Computed values

Q: What does scalar-relativistic r2SCAN give for a free pair of neutral copper and bromine atoms (pair energy minus the sum of the isolated-atom energies, lowest state found) (remark: not checked against measurements)?
A: The interaction energy (0.25 Å apart) is 10331.7 eV, the interaction energy (0.3 Å apart) is 6815.4 eV, the interaction energy (0.35 Å apart) is 4495.2 eV, the interaction energy (0.4 Å apart) is 3089.6 eV, the interaction energy (0.45 Å apart) is 2213.3 eV and the interaction energy (0.5 Å apart) is 1616.7 eV.